Simulation summary

We ran MS1 on the (010) surface of Ag2TeS2Se (Cmc21) (12.6 Å film) and found that its electron affinity is 4.07 eV.
When a 2D sheet of CuC3NH4I (P-1) (2L) is calculated with r2SCAN+D4+SOC, the electron affinity is 3.38 eV.
When the (11-20) surface of Cd4ZnSe2Te3 (R3m) (6.6 Å film) is calculated with DFT-PBEsol, the electron affinity is 3.92 eV.
When a (10-10) slab of lithium lanthanum silver phosphide LiLaAg2P2 (P-3m1) (d_slab = 3.7 Å) is calculated with DFT-HSE06, the electron affinity is 3.64 eV.